First-principles data

reaction Ir(EtCp)(cod)* → Ir(EtCp)* + cod* on Ir(211) precovered with 7.7 O per nm², 1.82 nm² cell, cod: 1,5-cyclooctadiene | r2SCAN+rVV10//rev-vdW-DF2 (remark: the same calculation in rev-vdW-DF2 missed its lab check on clean surfaces' barriers) | forward barrier Ea,fwd, referenced to the adsorbed reactant 1.27 eV
gaseous SiH3Me, name: methylsilane | G0W0@ωB97X-D3(BJ)//ωB97X-D3(BJ) (remark: not checked against measurements) | ionisation energy of occupied level 5, counted from the highest, degenerate levels grouped 22.9 eV
4H-SiC [P6₃mc], point defect Fe(Si), 4H polytype, hexagonal (h) Si site, charge +2, 2 unpaired electrons, no free-carrier scattering, 1e20 defects/cm³, averaged over directions | r2SCAN + T-matrix and Boltzmann transport (remark: this method missed its lab check on dopants that give free carriers; the defect's scattering is probably a little low; leaves out scattering by the defect's spin or reorientation) | reduction in lattice thermal conductivity at 300 K 46 % | defect-induced thermal resistivity at 300 K 2.0 m K/kW
the reaction TiF4* → TiF3* + F* on Al-terminated Al3Ti(110) precovered with 7.1 CH3 per nm², 1.4 nm² cell | harmonic transition-state theory on optB88-vdW//rev-vdW-DF2 (remark: the same calculation in rev-vdW-DF2 missed its lab check on clean surfaces' barriers; the surface itself rearranges; the layer rearranges into a lower form than its reference; an adsorbed state may be short-lived; the layer has a lower arrangement that the search missed; counts from the reactant's rearranged layer; the top may be too high, as its layer is in a higher form than the reactant's; the search may have missed a lower arrangement of the layer; the layer is metastable; may be too fast, as any rise to the separated fragments isn't counted) | log10 of the forward rate coefficient in s⁻¹ at 200 °C -1.7 | log10 of the forward rate coefficient in s⁻¹ at 300 °C 0.7 | log10 of the forward rate coefficient in s⁻¹ at 400 °C 2.5
reaction Ni(iPr-amd)2* → Ni(iPr-amd)* + iPr-amd* on Ni/Si-terminated NiSi(111) precovered with 0.6 iPr-amd per nm², 1.54 nm² cell, iPr-amd: N,N'-diisopropylacetamidinate | r2SCAN+rVV10//rev-vdW-DF2 (remark: the same calculation in rev-vdW-DF2 missed its lab check on clean surfaces' barriers; the surface itself rearranges; the layer rearranges into a higher form than its reference, and a lower one may exist; the clean surface was searched harder than the layer; DFT didn't follow the whole path; it binds differently on the clean surface; the clean surface's value is doubtful) | change in transition-state energy from the clean surface, with both energies relative to the gas 1.57 eV
[Te(H₂PO₄)(OH)₃] (solvent: water), seesaw, singlet, ligand bound by 1 phosphoryl O, protonated at phosphoryl O ×2; ligand, in any protonation state: phosphate | B3LYP-D4/C-PCM with no outer waters | tellurium–phosphoryl O bond length 2.201 Å | shortest Te–OH bond length 1.970 Å | d_max(Te–OH) 1.999 Å
the gas-phase protolysis InCp + HI → InI + CpH | transition-state theory with Eckart tunneling on PW6B95-D3(BJ)//ωB97X-D3(BJ) (remark: the same calculation in ωB97M-V missed its lab check on rates) | log10 k_HPL at 100 °C (k in cm³/molecule/s) -17.2 | log10 k_HPL at 200 °C (k in cm³/molecule/s) -16.3 | log10 k_HPL at 300 °C (k in cm³/molecule/s) -15.7 | log10 k_HPL at 400 °C (k in cm³/molecule/s) -15.2
reaction of adsorbed H₂O with adsorbed Cl to give adsorbed HCl and adsorbed OH on Mo(110) pre-covered with 5.3 Cl atoms per nm², 1.12 nm² cell | harmonic transition-state theory on RPBE//rev-vdW-DF2 (remark: an adsorbed state may be short-lived; the saddle has no imaginary mode on a rigid slab; the layer rearranges into a higher form than its reference, and a lower one may exist) | log10 of the site-normalized backward rate constant in s⁻¹ at unit coverages, 300 °C 11.9
InGaZnO₄ quenched into the amorphous state at 270 K ps⁻¹, In atom (neighbours O at 2.10, 2.14, 2.19 and 2.40 Å; nearest metal Ga at 2.94 Å; 3.43 Å from the defect) with the most spin in its sphere at an O vacancy holding one H (charge 0; as H on metal; the missing O was bonded to 2 In and 1 Zn; nearest metals In at 2.0 Å, Zn at 2.1 Å, In at 2.6 Å, Ga at 3.2 Å and Ga at 3.3 Å) | LAK on r2SCAN geometries (remark: a learned potential made the glass; it may ionize in a larger cell; this form is never the stable one in HSE06) | s-orbital spin population in the atom's PAW sphere 0.212 electrons | p-projected spin density integrated over the atomic PAW sphere 0.076 electrons | on-site d spin population (PAW sphere) -0.002 electrons
HfO₂ (hafnium oxide) [Pca2₁], Ta(Hf)-Al(Hf) complex, charge +1, spin 1/2, about C1 symmetry, nucleus: Hf with 7 O at 2.01 to 2.33 Å, 2.33 Å from the atom with the most spin | hybrid DFT (HSE06) (remark: the electron may be partly the host's own) | N↑ − N↓ in the atom's Voronoi cell -0.007 electrons | integrated d spin density inside the atomic PAW sphere -0.006 electrons
zircon (ZrSiO₄), Vac(O)-La(Zr) complex, charge +2, spin 1/2, about C1 symmetry, nucleus: O with 1 Si at 1.65 Å and 2 Zr at 2.12 to 2.88 Å, with the most spin | r2SCAN on HSE06 geometries (remark: the defect's images may have set the spin's place; in a test radical the isotropic part was over 25% off the all-electron value) | a_iso(¹⁷O) -78.0 MHz | anisotropic part b of the ¹⁷O hyperfine interaction (A∥ = a_iso + 2b) -82.8 MHz
Si(111):H (1 H per top Si), etch step (*Si)3Si(CH3) + HCl(g) → (*Si)2SiCl(CH3) + *SiH (HCl breaking the Si-Si back bond), 1.15 nm² cell | r2SCAN+rVV10 (remark: its k-points omit Γ, so the gap may be too wide) | slab HOMO energy vs. vacuum before the reaction step -4.89 eV | slab conduction band minimum (CBM) including surface states, relative to vacuum, before reaction -3.47 eV
dissociation of adsorbed NH₃ into adsorbed NH₂ and H on F-precovered Rh(111) (11.9 F atoms per nm²), 1.01 nm² cell | optB88-vdW//rev-vdW-DF2 (remark: the same calculation in rev-vdW-DF2 missed its lab check on clean surfaces' barriers; the layer rearranges into a higher form than its reference, and a lower one may exist) | reverse Ea relative to isolated adsorbed products 0.43 eV
fluorinated wurtzite ZnO(0001), with 5.6 bridging F per nm², surface Zn atom (bonded to 3 O and F; 1.2 Å below the adsorbate-free surface's top heavy atom; one of 4 alike) beside reacted acetic acid (split into C2H3O2 (on Zn) and H (on F)), coverage 0.92 per nm² | HSE06 ΔSCF on r2SCAN+rVV10 geometries (remark: its lab check passed, but had no case like this; the slab has an unscreened polarization field; the slab's own field lowers the top's lines by roughly 0.2 eV against the substrate's; other products may be lower) | zinc 2p3/2 core-electron binding energy shift (ΔCEBE) from the same level in the substrate 0.54 eV
AlN (aluminum nitride), Si(Al)-Be(Al) complex, in its lowest form at each charge | DFT (r2SCAN) (remark: its two charges lie on unlike sites or axes; one charge would lose its carrier to a band; not checked against measurements) | (+/0) defect level above the top of the valence band -0.02 eV | linear pressure coefficient of ε(+1/0) − E_VBM -16 meV/GPa | d[EC − ε(+1/0)]/dP 58 meV/GPa
adsorbate-free β-Si₃N₄(0001), surface N atom (bonded to H and 2 Si; 0.3 Å below the adsorbate-free surface's top heavy atom) beside reacted C2H6 (split into C2H5 (on Si) and H (on N)), coverage 0.67 per nm² | PBEsol ΔSCF on r2SCAN+rVV10 geometries (remark: its lab check passed, but had no case like this; the surface is metastable, as it has a lower form; other products may be lower) | EB(N 1s) (adsorbate-free surface E_vac = 0, calibrated to one experimental line) 404.26 eV | nitrogen 1s core-electron binding energy shift (ΔCEBE) from the same level in the substrate 1.45 eV
silicon monovacancy near the interface of Si₂N₂O with the (001) face of silicon, 0.9 Å into the Si from interface 1, at a site bonded to 2 N + 2 Si | hybrid DFT (HSE06) (remark: one site in one model; a nearby site is lower; a lower state of another sort isn't counted; includes a wider rearrangement of the stack; the carrier is trapped on other atoms nearby; its rebonding leaves an atom further out short of a bond; this method missed its lab check) | vertical charge transition level above the Si VBM (charge 0 → -1) 1.23 eV | Franck-Condon shift in the final state of the 0 → -1 charge transition 0.28 eV | vertical charge transition level above the Si VBM (charge -1 → 0) 0.74 eV | Franck-Condon shift in the final state of the -1 → 0 charge transition 0.22 eV | configuration-coordinate difference ΔQ between the 0 and -1 charge states 1.8 amu^½ Å
t-Hf₀.₅Zr₀.₅O₂:Y (P42/nmc) with 12.5% Y on the cation sublattice and 3.12% charge-compensating V_O on the O sublattice, clamped to the polar phase's (111) plane at 0% biaxial strain, in its own lowest orientation, one quasi-random Hf14Zr14Y4O62 cell | HSE06 on r2SCAN+rVV10 geometries (remark: not checked against measurements; the tetragonal cell is distorted, and is tetragonal only on average) | E_HOMO − E_HOMO(polar Pca2_1 film), anion-aligned -0.06 eV | CBM relative to the polar Pca21 film's CBM, anion-aligned 0.08 eV
initially bare tetragonal SrTiO3(001), SrO-ended, after adsorbing 7.4 HF per nm², removal of one surface atom as SrF2(g), 1.21 nm² cell | RPBE//r2SCAN+rVV10 (remark: not checked against measurements; a rebuilt layer, which a real surface needn't reach; an upper bound) | lowest removal energy found among the sites, with any ligands supplied by the surface 2.90 eV
amorphous In-Ga-Zn oxide (In:Ga:Zn = 2:1:3), O atom (bonded to 3 Zn at 1.89 to 1.91 Å), defect-free, quenched sample 7 | r2SCAN with semicore states (remark: such values missed their lab check; a learned potential made the glass) | NQCC C_Q for ¹⁷O 4.45 MHz
reaction Al(dmap)* → Al* + dmap* on Al-terminated Ni2Al3(10-11), dmap: 1-dimethylamino-2-propoxide | r2SCAN+rVV10//rev-vdW-DF2 (remark: the same calculation in rev-vdW-DF2 missed its lab check; DFT didn't follow the whole path) | forward barrier Ea,fwd, referenced to the adsorbed reactant 0.83 eV
anatase TiO₂, Sᵢ diffusion, path: the lowest for long-range travel, charge +2 | DFT (PBEsol) (remark: not checked against measurements) | activation energy for migration 0.98 eV | migration volume (positive if pressure raises the barrier) 3.3 Å³ | strain derivative of the migration barrier for biaxial strain in the (001) plane (tensile positive) 74 meV/% | min. dE_m/dε over orientations (uniaxial stress ∥ [100], tensile ε > 0) 3 meV/% | maximum strain derivative of the migration barrier over orientations, uniaxial stress along [100] (tensile strain positive) 59 meV/%
Ga vacancy near the SiO₂/GaN interface, polar faces, 0.6 Å into the GaN from interface 1, the Ga face, (0001), of GaN against SiO2, at a site bonded to 3 N + 1 O | DFT (r2SCAN) (remark: one site in one model; shallow levels aren't counted; includes a wider rearrangement of the stack) | thermodynamically stable charge state for EF at the GaN valence band maximum 3 e | stable charge q at the GaN conduction-band edge Fermi level position -2 e
shorted metal-ferroelectric-metal structure of Pca2_1 HfO₂(111) with Ru(0001) as top and bottom electrodes, 6 cation planes thick, hcp Ru strained to fit the film, abrupt single-domain model, polarization counted from cubic fluorite, with 1/2 O added for each outermost cation at its top interface, polarized away from the top interface | r2SCAN+rVV10 (remark: not checked against measurements) | Φn(top interface) − Φn(stoichiometric top interface) 0.56 eV